{"compound": "indium iodide (InI)", "system": "sheet", "method": "DFT (PBE)", "electron affinity χ [eV]": 2.74}
{"compound": "KBiCl4", "system": "sheet", "method": "HSE06@PBE", "electron affinity χ [eV]": 4.40}
{"compound": "magnesium bismuth selenide (MgBi2Se4)", "system": "sheet", "method": "DFT (PBE)", "electron affinity χ [eV]": 3.87}
{"compound": "SnSe2", "system": "sheet, -1.2% biaxial strain in its plane", "method": "HSE06@PBE", "electron affinity χ [eV]": 5.04}
{"compound": "B2PN", "system": "sheet", "method": "DFT (PBEsol)", "electron affinity χ [eV]": 3.24}
{"compound": "indium telluride (InTe)", "system": "sheet", "method": "PW91+SOC", "electron affinity χ [eV]": 3.68}
{"compound": "molybdenum sulfide (MoS2)", "system": "sheet, +3.6% biaxial strain in its plane", "method": "DFT-LDA", "electron affinity χ [eV]": 4.77}
{"compound": "thallium oxide (Tl2O)", "system": "sheet", "method": "DFT (PBEsol)", "electron affinity χ [eV]": 4.12}
{"compound": "SnPtS4", "system": "sheet", "method": "r2SCAN meta-GGA", "electron affinity χ [eV]": 4.93}
{"compound": "BiSbSeTe2", "system": "sheet", "method": "revTPSS", "remark": "doubtful", "electron affinity χ [eV]": 4.54}
{"compound": "In4AlGaSe6", "system": "sheet", "method": "HSE06@PBE", "remark": "doubtful", "electron affinity χ [eV]": 3.87}
{"compound": "InSbSe3", "system": "sheet", "method": "MS2", "remark": "doubtful", "electron affinity χ [eV]": 4.48}
{"compound": "SnNBr", "system": "sheet", "method": "r2SCAN meta-GGA", "electron affinity χ [eV]": 4.87}
{"compound": "gold bromide (AuBr)", "system": "sheet, +1% biaxial strain in its plane", "method": "PBE0@PBE", "electron affinity χ [eV]": 2.53}
{"compound": "HSnPO3", "system": "sheet, +1.5% uniaxial strain in its plane, at right angles to a shortest lattice vector", "method": "HSE06@PBE", "electron affinity χ [eV]": 1.63}
{"compound": "PtSe2", "system": "sheet, +1% uniaxial strain in its plane, at right angles to a shortest lattice vector", "method": "DFT (PBEsol)", "electron affinity χ [eV]": 4.37}
{"compound": "Al4TeSe2S", "system": "sheet", "method": "PBE+D4", "remark": "doubtful", "electron affinity χ [eV]": 3.78}
{"compound": "ordered WS0.5Se1.5", "system": "sheet", "method": "HSE06@PBE", "remark": "doubtful", "electron affinity χ [eV]": 3.47}
{"compound": "gallium selenide (GaSe)", "system": "sheet, -1% biaxial strain in its plane", "method": "r2SCAN meta-GGA", "electron affinity χ [eV]": 3.39}
{"compound": "MoSSe", "system": "sheet", "method": "DFT-LDA", "remark": "doubtful", "electron affinity χ [eV]": 4.21}
{"compound": "As2Se3", "system": "sheet", "method": "HSE06+D3(BJ)", "electron affinity χ [eV]": 4.12}
{"compound": "Bi2Te2Se", "system": "sheet", "method": "MS2", "remark": "doubtful", "electron affinity χ [eV]": 4.94}
{"compound": "PbFI", "system": "sheet, +0.75% biaxial strain in its plane", "method": "r2SCAN meta-GGA", "electron affinity χ [eV]": 4.20}
{"compound": "ordered In0.5Ga0.5S", "system": "sheet, +0.5% uniaxial strain along a shortest lattice vector", "method": "PBE0@PBE", "electron affinity χ [eV]": 3.85}